According to transition-state theory on RPBE with PBEsol's prefactor, one Mg adatom at the triangular-microfaceted B step of the Ru(0001) surface (remark: the same calculation in r2SCAN+rVV10 missed its lab check on barriers; only a scale, as the barrier is under 3 kT) has a single-path rate of terrace migration by hopping at 25 °C of 1.9e+11 s⁻¹, a single-path rate of terrace migration by hopping at 100 °C of 3.2e+11 s⁻¹, a single-path rate of terrace migration by hopping at 250 °C of 5.6e+11 s⁻¹ and a single-path rate of terrace migration by hopping at 400 °C of 7.6e+11 s⁻¹. According to r2SCAN+rVV10//rev-vdW-DF2, CH3C(CH3)NH adsorbed on HfN(100) exposing both Hf and N atoms (remark: the same calculation in rev-vdW-DF2 missed its lab check on binding energies) has a harmonic free energy of adsorption at 10 Pa and 200 °C of -0.92 eV, a harmonic free energy of adsorption at 10 Pa and 300 °C of -0.64 eV and a harmonic free energy of adsorption at 10 Pa and 400 °C of -0.37 eV.